{"compound": "paraelectric PbBi2Ta2O9", "method": "SevenNet-l3i5 (machine-learned potential)", "remark": "without LO-TO splitting", "top zone-centre optical mode [cm-1]": 749}
{"compound": "trigonal ordered MgS0.25Te0.75", "space_group": "P3m1", "method": "r²SCAN", "remark": "without LO-TO splitting", "top zone-centre optical mode [cm-1]": 370}
{"compound": "Sr6Ga2O", "space_group": "Fm-3m", "method": "HSE", "remark": "without LO-TO splitting", "top zone-centre optical mode [cm-1]": 266}
{"compound": "tetragonal Rb2HgSnSe4", "space_group": "I-42m", "method": "r²SCAN", "remark": "without LO-TO splitting", "top zone-centre optical mode [cm-1]": 236}
{"compound": "monoclinic Ag2Co2PtAl5", "space_group": "C2/m", "method": "PET-OMat-S (machine-learned potential)", "remark": "without LO-TO splitting", "top zone-centre optical mode [cm-1]": 316}
{"compound": "triclinic Pd7Al", "space_group": "P-1", "method": "PET-MAD-S 1.6 (machine-learned potential)", "remark": "without LO-TO splitting", "top zone-centre optical mode [cm-1]": 236}
{"compound": "orthorhombic Pt5Cu", "space_group": "Amm2", "method": "MEAM (force field)", "remark": "without LO-TO splitting", "top zone-centre optical mode [cm-1]": 181}
{"compound": "trigonal EuLaPd2As2", "space_group": "P-3m1", "method": "PET-OMat-S (machine-learned potential)", "remark": "without LO-TO splitting", "top zone-centre optical mode [cm-1]": 203}